Computed values

HSE gives MnCrTeO6 in C2/c a largest absolute integrated magnetization in any Mn atomic sphere of 3.53 μB and a largest absolute integrated magnetization in any Cr atomic sphere of 2.41 μB.

HSE predicts that rubidium silver uranium chloride (Rb3Ag2UCl9) in C2/m has a largest absolute integrated magnetization in any U atomic sphere of 1.88 μB.

HSE gives NiCr2PaO8 in I-4m2 a largest absolute integrated magnetization in any Ni atomic sphere of 1.78 μB and a largest absolute integrated magnetization in any Cr atomic sphere of 1.48 μB.

HSE predicts that rubidium lithium iron chloride (Rb2LiFeCl6) in Fm-3m has a largest absolute integrated magnetization in any Fe atomic sphere of 4.13 μB.